sapphire (alumina), zirconium-on-aluminum substitution adjacent to a hafnium-on-aluminum substitution (Zr_Al–Hf_Al), charge +1, spin 1/2, about C3 symmetry, nucleus: Al with 6 O at 1.81 to 1.99 Å, 2.93 Å from the atom with the most spin, mean of 3 alike; DD-PBE0 on HSE06 geometries (remark: the isotropic part lacks core polarization); isotropic ²⁷Al hyperfine coupling a 3.26 MHz; axial ²⁷Al hyperfine coupling b (A∥ = a + 2b) 0.43 MHz
2H-aluminum nitride, tantalum-on-aluminum substitution (Ta_Al), charge 0, spin 1, about C3v symmetry, nucleus: Al with 4 N at 1.87 to 1.92 Å, 2.88 Å from the atom with the most spin, mean of 3 alike; DD-PBE0 on HSE06 geometries (remark: the isotropic part lacks core polarization); isotropic ²⁷Al hyperfine coupling a 11.7 MHz; axial ²⁷Al hyperfine coupling b (A∥ = a + 2b) -0.27 MHz